Simulation summary

Q: What does r2SCAN + SOC give for LiVF6 [C2/m]?
A: The electronic band gap at the r2SCAN+SOC level is 3.42 eV.

Task: estimate the r2SCAN+rVV10 result for KGeICl₂ [P2₁/m, monoclinic].
Answer: average Bader volume of K 21.9 Å³, average Bader volume of Ge 22.1 Å³, average Bader volume of I 46.9 Å³ and average Bader volume of Cl 32.6 Å³

Task: estimate the r2SCAN+rVV10 shifted to the HSE06 gap result for Ba2MnNpS5 [Cmc21].
Answer: real part of the refractive index for E ∥ a at 589 nm 2.55, refractive index at 589 nm for light polarized along b 2.65 and c-axis refractive index at 589 nm 2.42

Q: What does HSE06 give for Y2O2S [Immm]?
A: The calculated min. direct gap is 4.48 eV and the calculated E_g^SOC is 4.13 eV.
When Y2O2S (P-3m1) is measured, the band gap is 4.7 eV.

Q: What does r2SCAN give for Y2AsO [R-3m]?
A: The luminous transmittance of a 10 nm thick film is 54 %, the hyperbolic window width is 0.00 eV and the mean ε2 over 800–2500 nm (interband only, no Drude term) is 8.4.

Task: estimate the r2SCAN result for SrAgIn₃ intermetallic [I4mm, tetragonal].
Answer: lightness in the CIE L*a*b* color space 80, a* (CIELAB colour) 4, b* -2 and chroma in the CIE L*a*b* colour space 4

Q: What does HSE06 give for Bi3IrO7 [Cmcm]?
A: The calculated band-gap energy is 0.0 eV.

Q: What does r2SCAN give for the yttrium aluminum silicide Y₃Al₂Si₂ [Immm, orthorhombic]?
A: The V_zz(Al) is 0.77 ×10²¹ V/m², the asymmetry parameter η of the Al EFG tensor is 0.51, the Al NQCC (absolute value) is 2.75 MHz, the highest nuclear quadrupole resonance frequency of aluminum is 0.787 MHz, the V_zz(Si) is 1.36 ×10²¹ V/m² and the asymmetry parameter η of the Si EFG tensor is 0.40.

Q: What does r2SCAN give for cubic NbC?
A: The number of electrons in occupied 4d states per Nb atom is 3.9, the number of electrons in occupied 2p states per C atom is 3.3 and the mean energy of the filled carbon 2p states measured from the Fermi level is -4.54 eV.

Task: estimate the r2SCAN result for the cerium zinc germanide CeZnGe [P6₃/mmc, hexagonal].
Answer: number of electrons in occupied 4s states per Ge atom 1.4, mean energy of the filled germanium 4s states measured from the Fermi level -8.69 eV, number of electrons in occupied 4p states per Ge atom 3.4 and mean energy of the filled germanium 4p states measured from the Fermi level -2.36 eV

Task: estimate the r2SCAN shifted to the HSE06 gap result for Sb₂O₂(Se₂O₅)(SeO₃)₂ [Pc, monoclinic].
Answer: photon energy at which the direct absorption coefficient reaches 1 μm⁻¹ 4.36 eV, calculated absorption onset relative to the band gap 0.66 eV, photon energy at which the direct absorption coefficient reaches 10 μm⁻¹ 4.61 eV, absorption coefficient at 589 nm from direct transitions 0.00 per μm and ideal solar cell efficiency for a 0.5 μm thick absorber with direct absorption only 0.1 %

Q: What does r2SCAN+rVV10 give for C6H2N10O10 [P21/c]?
A: The m_h at 6° to the (100) plane normal is 14 m0.

Q: What does r2SCAN+rVV10 give for the potassium indium zirconium chloride KInZrCl₆ [P3̄1c, trigonal]?
A: The electron DOS mass m_de is 3.5 m0, the effective conduction band density of states (300 K) is 1.6e+20 cm⁻³, the energy difference between the first and second conduction bands is 0.10 eV, the valence-band hole effective mass is 0.87 m0, the m_dh* is 0.84 m0 and the VB effective density of states at room temperature is 1.9e+19 cm⁻³.

Q: What does r2SCAN give for BaS₄O₁₃ [C2/c, monoclinic]?
A: The pressure coefficient of the band gap dE_g/dP is 65.6 meV/GPa, the calculated hydrostatic deformation potential of the gap (dE_g/dlnV) is -1.30 eV, the calculated V(∂E_g^dir/∂V) is -1.33 eV and the B is 19.8 GPa.

Q: What does r2SCAN give for the gold neptunium nitride AuNpN [P4/nmm, tetragonal]?
A: The magnetic moment on the gold atom is -0.04 μB, the magnetic moment on the neptunium atom is 2.63 μB and the magnetic moment on the nitrogen atom is -0.21 μB.

Task: estimate the r2SCAN result for Sc₅RhIr₄ intermetallic [P4/mmm, tetragonal].
Answer: number of electrons in occupied 3d states per Sc atom 1.9, mean energy of the filled scandium 3d states measured from the Fermi level -3.07 eV, number of electrons in occupied 4d states per Rh atom 8.4, mean energy of the filled rhodium 4d states measured from the Fermi level -2.99 eV, number of electrons in occupied 5d states per Ir atom 8.1 and mean energy of the filled iridium 5d states measured from the Fermi level -3.24 eV

Q: What does r2SCAN+rVV10 give for In₄Cl₃F [Pmn2₁, orthorhombic]?
A: The E_f is -1.2 eV/atom.

Q: What does r2SCAN give for Ti₃MnIr₄ intermetallic [P4/mmm, tetragonal]?
A: The E_f is -0.8 eV/atom.

Task: estimate the r2SCAN result for In₆PoO₁₂ [R3̄, rhombohedral].
Answer: ΔE_hull 30 meV per atom, cohesion energy 4.27 eV/atom, volumetric mass density 7.51 g cm⁻³ and SOC-corrected formation energy -1.566 eV/atom

Task: estimate the r2SCAN+U result for double perovskite Ca₂FeIrO₆ (remark: Some of its fitted couplings may be false, so none of these values can be relied on).
Answer: Weiss constant θ -88 K

Task: estimate the r2SCAN result for V4WCr3 [Pmmm].
Answer: logarithmic volume derivative of the magnetic moment 6.45 and B 148 GPa

Task: estimate the r2SCAN result for the manganese palladium arsenide MnPd₂As [Fm3̄m, cubic].
Answer: volume-normalised absorption cross-section of a small spherical particle in water over 400–700 nm 15 μm²/μm³ and volume-normalised absorption cross-section of a small spherical particle in water over 700–1350 nm 7.3 μm²/μm³

Task: estimate the r2SCAN result for ordered NiGe₀.₇₅Si₀.₂₅ [P2₁/m, monoclinic].
Answer: interband ε_2 at 0.5 eV 29, interband ε_2 at 0.75 eV 22, interband ε_2 at 1 eV 16, interband ε_2 at 1.25 eV 19, interband ε_2 at 1.5 eV 21 and interband ε_2 at 2 eV 24

Q: What does r2SCAN give for Y₃Mg₃RhPt₂ intermetallic [P6̄2m, hexagonal]?
A: The number of electrons in occupied 4d states per Y atom is 2.1, the mean energy of the filled yttrium 4d states measured from the Fermi level is -2.50 eV, the number of electrons in occupied 4d states per Rh atom is 8.8, the mean energy of the filled rhodium 4d states measured from the Fermi level is -2.34 eV, the number of electrons in occupied 5d states per Pt atom is 9.1 and the mean energy of the filled platinum 5d states measured from the Fermi level is -3.60 eV.